Simulation summary

Formula; System; Method; Remark; Initial-state oxygen 1s core-electron binding energy minus its mean value in the film without defects [eV]; O 1s binding energy shift in the initial-state approximation, relative to the same atom without the defect [eV]
amorphous In-Ga-Zn oxide (In:Ga:Zn = 3:1:1); "O atom (bonded to 3 In and 1 Ga; 3.31 Å from the defect) at interstitial H (charge +1; as a hydroxyl; nearest metals Ga at 2.6 Å, In at 2.6 Å, In at 2.6 Å, In at 3.0 Å and Zn at 3.2 Å)"; r²SCAN; "not checked against measurements; a learned potential made the glass; without the cell's charged background, about 0.2 eV higher per unit of positive charge; with the core hole its sign may differ"; 0.60; 0.30